First-principles data

Al(CH₃CH(CH₂)CH₃)_ads → Al_ads + CH₃CH(CH₂)CH₃_ads on NiAl(100) (Al termination) by rev-vdW-DF2 (remark: this method puts whole depositions too far uphill) -> ΔE of reaction with adsorbates at infinite separation -0.28 eV
interstitially incorporated O close to where an amorphous Al₂O₃ film meets bixbyite-phase In₂O₃(001), 0.0 Å into the amorphous Al2O3 from interface 2, bonded to 2 Al + 1 O at charge +2, bonded to 4 In at charge -2 by HSE06 (remark: one site in one model; not converged with the cell's size; this method missed its lab check) -> ε(+2/0) relative to the valence band maximum of bixbyite In₂O₃ 1.34 eV, transition level below conduction band of bixbyite In2O3 (+2/0) 1.26 eV, E_t − E_v (+2/0), a-Al₂O₃ 0.87 eV, trap depth below the conduction band of amorphous Al₂O₃, +2/0 transition 4.57 eV
zinc-doped ZrO₂, antipolar orthorhombic phase (Pbca), 3.12% of cation sites doped, 1.56% of oxygen sites vacant as compensation, epitaxially strained to the (111) plane of the polar phase at +2% biaxial strain, in its own lowest-energy orientation, single Zr₃₁ZnO₆₃ SQS by PBEsol (remark: not checked against measurements) -> shortest pseudocubic lattice parameter 5.077 Å, intermediate axis length of the pseudocubic unit cell 5.115 Å, largest of the three pseudocubic cell lengths 5.296 Å
bare beta-Si₃N₄ (0001), band of the rock of CH3 bonded to N (mixed with the rock of CH3 bonded to C; the 3rd highest in wavenumber of 3 such; 2 modes per cell) at the reacting site after the step Hf(NEtMe)4 → Hf(NEtMe)3* + NEtMe*, cell area 1.5 nm² by PBEsol (remark: not checked against measurements; the product may have lower forms; rough, from few k-points) -> infrared intensity per cell, sum of the two in-plane polarizations 4.3 km/mol
polar orthorhombic (Pca21) Hf₀.₅Zr₀.₅O₂, biaxially strained (-2%) (101) film, single Hf₁₆Zr₁₆O₆₄ SQS, coherent polarization reversal, O-crossing path through Pbcm (cation planes traversed) by PBEsol (remark: the same calculation in r2SCAN+rVV10 missed its lab check; real films switch at far lower fields) -> intrinsic coercive field from the maximum slope of the switching path, forward 14.5 MV/cm, intrinsic coercive field from the maximum slope of the switching path, backward 14.5 MV/cm
the gas-phase dissociation Sc(allyl)3 → Sc(allyl)2 + allyl by B2GP-PLYP-D3(BJ)//ωB97X-D3(BJ) (remark: not checked against measurements) -> bond strength (BDE, 0 K) 3.17 eV
germanium-I, carbon-vacancy complex (CGe–VGe), at the measured lattice, charge -3, spin 1/2, about Cs symmetry, nucleus: Ge with 4 Ge at 2.45 to 2.49 Å, 3.54 Å from the atom with the most spin, mean of 2 alike by PBEsol on HSE06 geometries (remark: the isotropic part lacks core polarization) -> isotropic ⁷³Ge hyperfine constant -12.1 MHz, ⁷³Ge anisotropic hf coupling A_aniso (A∥ = A_iso + 2A_aniso) -2.06 MHz
rhodium (Fm3̄m), interstitial C paired with interstitial N, 108-atom host supercell by r2SCAN -> C–N distance in the lowest-energy configuration found 4.67 Å
trisilylamine adsorbed on clean Cu(100), coverage 0.99 per nm², reacted: split into Si3NH8 (on Cu) and H (on Cu), 1 Si-H bond opened by vdW-DF2 (remark: the same calculation in r2SCAN+rVV10 missed its lab check; other products may be lower) -> energy of reactive adsorption from the gas phase, negative for exothermic adsorption -0.15 eV
normal spinel magnesium aluminate, silicon-on-magnesium substitution (SiMg), chemical potentials referenced to the elemental phases by r²SCAN with HSE06 band edges (remark: not checked against measurements) -> formation energy (E_F = E_g/2) 0.92 eV, equilibrium charge state for a mid-gap Fermi level 2 e
hexagonal gallium nitride, manganese-vacancy pair (MnGa–VGa), charge 0, spin 5/2, about Cs symmetry, nucleus: Ga with 4 N at 1.93 to 1.95 Å, 3.16 Å from the atom with the most spin, mean of 2 alike by HSE06 (remark: may be spin-contaminated; the isotropic part lacks core polarization) -> ⁶⁹Ga A-tensor eigenvalue of least magnitude 26.8 MHz, gallium-69 hyperfine parameter along the principal axis of second-strongest coupling 27.0 MHz, gallium-69 hyperfine parameter along the principal axis of strongest coupling 30.9 MHz
amorphous In-Ga oxide (In:Ga = 1:2), Ga atom (neighbours O at 1.87, 1.88 and 1.95 Å; H at 2.19 Å; nearest metal Ga at 2.72 Å; 1.77 Å from the defect) with the most spin in its sphere at an O vacancy holding one H (charge 0; as H on metal; the missing O was bonded to 2 In and 2 Ga; nearest metals Ga at 1.8 Å, In at 2.0 Å, In at 2.3 Å, Ga at 2.5 Å and Ga at 3.7 Å) by LAK on r²SCAN geometries (remark: a learned potential made the glass; it may ionize in a larger cell; this form is never the stable one in HSE06) -> s-orbital spin population in the atom's PAW sphere 0.197 electrons, n_p↑ − n_p↓ within the atomic PAW sphere 0.121 electrons, spin-up minus spin-down d occupation in the atom's PAW sphere -0.001 electrons
bare Mo(110), band of the antisymmetric C-H stretch of CH2 bonded to C and three Mo (one mode per cell) at the reacting site before the step Et* + H* → C2H6 (earlier: C2H6 dissociates at a bond to H), 1.1 nm² cell by PBEsol (remark: such values missed their lab check in r2SCAN+rVV10) -> harm. freq. 2541 cm-1
gaseous WF4Cl2, name: dichlorotetrafluorotungsten by G0W0@ωB97X-D3(BJ)//ωB97X-D3(BJ) (remark: not checked against measurements) -> binding energy of occupied level 13 counted down from the HOMO, degenerate levels counted once 25.7 eV, binding energy of occupied level 14 counted down from the HOMO, degenerate levels counted once 26.2 eV, binding energy of occupied level 15 counted down from the HOMO, degenerate levels counted once 37.4 eV, binding energy of occupied level 16 counted down from the HOMO, degenerate levels counted once 37.9 eV
alpha-quartz SiO2 (P3221), Al on Si's site next to interstitial Na, in its lowest form at each charge by HSE06 (remark: not checked against measurements) -> lowest principal elastic dipole moment at charge 0 (positive sign: defect expands the lattice) 2.4 eV, intermediate eigenvalue of the elastic dipole tensor in charge state 0 (positive for lattice expansion) 4.0 eV, highest principal component of the elastic dipole tensor, P_max (charge state 0, positive for expansion of the host) 8.6 eV
clean Ru(0001), band of the rock of CH3 bonded to Si (mixed with the rock of CH3 bonded to Ru and Si; one mode per cell) at the reacting site before the step Cl* + SiMe3* → SiMe3Cl (earlier: SiMe3Cl dissociates at its bond to Cl), cell area 1.0 nm² by PBEsol (remark: not checked against measurements) -> absolute IR intensity A per cell (E-field perpendicular to the surface) 0.1 km/mol
zircon-type hafnium silicate, tantalum-on-silicon substitution (TaSi), under the most favourable growth conditions for the dopant, Δμ_Ta = -0.46 eV and Δμ_Si = -1.02 eV relative to the elemental phases by r²SCAN with HSE06 band edges (remark: not converged with the cell's size; an unsure finite-size correction; not checked against measurements) -> formation energy (charge -4, Fermi level at VBM) 28.27 eV
non-crystalline In₂O₃, In atom (bonded to 6 O; 3.50 Å from the defect) at an O vacancy (charge 0; the missing O was bonded to 3 In; nearest metals In at 1.8 Å, In at 2.0 Å, In at 2.6 Å, In at 3.5 Å and In at 3.8 Å) by r2SCAN (remark: such values missed their lab check, which had only other elements; a learned potential made the glass; the structure isn't a minimum in HSE06) -> ¹¹⁵In quadrupolar coupling constant C_Q -189 MHz, electric field gradient asymmetry parameter 0.58
a-InGaZnO₄ surface at a coverage of 6.9 OH/nm², band of the antisymmetric Si-Cl stretch of Cl bonded to Si (2 modes per cell) at the reacting site after the step O-Si(SiCl3)Cl2* + H2O → O-Si(SiCl3)Cl(OH)* + HCl (earlier: Si2Cl6 binds at O-H and loses Cl as HCl; SiCl3 = trichlorosilyl), cell area 1.2 nm² by rev-vdW-DF2 (remark: one small patch, and a learned potential made the glass; the product may have lower forms) -> mean bond length ⟨r⟩ of the stretching bonds 2.063 Å
platinum dialuminide (Fm3̄m), C1 (fluorite) structure, pulled along [111] with a hydrostatic tensile preload held at 2 GPa, other stresses relaxed, stress and strain net of the preload by r2SCAN (remark: past the first instability in r2SCAN) -> transverse strain perpendicular to the loading direction and to [11̄0] at 32.5% tensile strain -8.4 %, transverse strain perpendicular to the loading direction and to [11̄0] at 35% tensile strain -8.6 %
clean Ta(110), ordered monolayer of the phosphonic acid C12H11O3P (R-PO(OH)2 → RPO3H* + ½ H2, R = biphenyl-4-yl), molecular coverage 3.72 nm⁻², 2 per periodic cell by rev-vdW-DF2 (remark: this kind of calculation missed its lab check; such tilts were far too large) -> average angle between the molecular tails and the surface normal 34.5 °
gas-phase reaction Co(Me-amd)2 → Co(Me-amd)(CH3) + CH3NCNCH3, Me-amd: N,N'-dimethylacetamidinate by transition-state theory on r²SCAN-D4//PBE0-D3(BJ) with Lindemann falloff (remark: the same calculation in ωB97M-V missed its lab check on main-group rates; the saddle lies below the separated products; a ground state's spin is unsure; a bond opens before this saddle, over an unknown barrier) -> log10 of the upper limit to the rate constant in s⁻¹ at 300 °C in 100 Pa of N₂ -5.1
gaseous PbH3, name: lead trihydride by binary-encounter-Bethe (BEB) theory on G0W0 levels//ωB97X-D3(BJ) (remark: not checked against measurements; too low, as an outer core shell is left out) -> electron energy at the ionization cross section maximum 50 eV
the reaction CH3CH(CH3)NH2* → CH3CH(CH3)NH* + H* on Co/Si-terminated CoSi2(110) by harmonic transition-state theory on optB88-vdW//rev-vdW-DF2 (remark: the same calculation in rev-vdW-DF2 missed its lab check on barriers) -> log10 of the forward rate constant in s⁻¹ at 200 °C 4.7, log10 of the forward rate constant in s⁻¹ at 300 °C 6.2, log10 of the forward rate constant in s⁻¹ at 400 °C 7.2, log10 of the reverse rate constant in s⁻¹ at 300 °C, per site at unit coverages 2.0, reactive sticking coefficient at 300 °C (log10) -0.2